DFT results

zincblende BN, vanadium dopant on a boron site, total magnetic moment 2 μB for q = 0 and 3 μB for q = -1 | HSE06 + one-dimensional multiphonon theory (remark: such values missed their lab check badly, and real capture can be far faster) | electron capture cross section by direct multiphonon emission at room temperature for the defect in charge state 0: 2.9e-14 cm² | electron capture cross section by direct multiphonon emission at 150 K for the defect in charge state 0: 4.2e-14 cm² | electron capture cross section by direct multiphonon emission at 450 K for the defect in charge state 0: 2.2e-14 cm² | direct multiphonon rate coefficient for electron capture at room temperature into the defect with initial charge q = 0: 5.2e-07 cm³/s | thermal activation energy of σn near 300 K, electron capture at q = 0: -0.02 eV